Li₂HPO₄ (Pmn2₁) was studied in DFT (r2SCAN), where its magnitude of CQ(H) equals 0.259 MHz, its highest zero-field quadrupole resonance frequency of the H nuclei equals 0.201 MHz, its phosphorus electric field gradient (Vzz) equals 6.67 ×10²¹ V/m² and its EFG asymmetry (P) equals 0.15.
Ca₂Pt₂Bi (C2/c) was studied in DFT (r2SCAN), where its magnitude of CQ(Bi) equals 263 MHz and its highest zero-field quadrupole resonance frequency of the Bi nuclei equals 42.9 MHz.
La₄NiTe₃ (Cmmm) was studied in hybrid DFT (HSE06), where its calculated Eg equals 0.0 eV.
Within DFT (r2SCAN), Hf₅Ga (Cmmm) is found to have an unscreened intraband plasma energy of 3.22 eV, a smallest principal Drude plasma energy ħω_p of 3.05 eV, a lowest plasmon energy of 16.84 eV, a LSPR quality factor −ε′/ε″ (λ = 633 nm) of 0.26, a percentage of solar radiation absorbed by an opaque slab of 40 % and a daylight transmittance of a 10 nm film of 25 %.
Cs2RbH3 (I4/mmm) was studied in r2SCAN+rVV10, where its mean net atomic charge of Cs from Bader analysis equals 0.75 e, its mean net atomic charge of Rb from Bader analysis equals 0.78 e and its mean net atomic charge of H from Bader analysis equals -0.76 e.
Sr2RhPtSn4 (Amm2) was studied in DFT (r2SCAN), where its interband ε2 averaged over 800–2500 nm equals 23.
SrMg2Au3 (Cmcm) was studied in DFT (r2SCAN), where its real part ε1 of the complex permittivity for 633 nm light equals -10 and its imaginary permittivity ε″ at 633 nm equals 14.
Within r2SCAN+U, Rb₃NiO₃ (C2/m) is found to have a formation energy from the elements of -1.3 eV atom⁻¹.